DFT results

Sr5Pt4 [C2/m]
functional: MACE-MPA-0 (machine-learned potential)
cell volume per atom: 30.0 Å^3/atom

ZnSbAs [P3m1], biaxial ε∥ = -3%, (0001) plane
functional: PET-OMAD-S (machine-learned potential)
cell volume per atom: 20.5 Å^3/atom

SrRuNi3O8 [R-3m]
functional: SevenNet-0 (machine-learned potential)
cell volume per atom: 13.5 Å^3/atom

In₄B₃P₇ [Imm2]
functional: DFT-PBEsol
cell volume per atom: 18.4 Å^3/atom